First-principles data

Compound	Functional	Result
cubic YH2(110)/hexagonal GaN(11-20), lattice match 3	r2SCAN+rVV10	closest atomic contact across the interface 1.71 angstrom; potential step due to the interface dipole -2.43 eV
tetragonal WSi2(101)/cubic AlSb(110)	r2SCAN+rVV10	closest atomic contact across the interface 2.50 angstrom; potential step due to the interface dipole 0.980 eV
Pm-3m BaMoO3(100) on Fd-3m Si(100)	r2SCAN+rVV10	closest atomic contact across the interface 2.44 angstrom; potential step due to the interface dipole -2.51 eV
Pm-3m NdZn(110) on P63mc GaN(11-20)	r2SCAN+rVV10	closest atomic contact across the interface 2.08 angstrom; potential step due to the interface dipole -1.08 eV
Fm-3m Au(111) on P-6m2 InSe(0001), fit 2	r2SCAN+rVV10	closest atomic contact across the interface 2.80 angstrom; potential step due to the interface dipole 0.584 eV
Fm-3m SrO(100) on Fd-3m C(110), fit 2	r2SCAN+rVV10	closest atomic contact across the interface 3.02 angstrom
cubic YSb(100)/cubic Ge(110), lattice match 2	r2SCAN+rVV10	closest atomic contact across the interface 2.72 angstrom; potential step due to the interface dipole -0.472 eV
orthorhombic Y4C5(100)/rock-salt KH(110)	r2SCAN+rVV10	closest atomic contact across the interface 2.23 angstrom; potential step due to the interface dipole 2.26 eV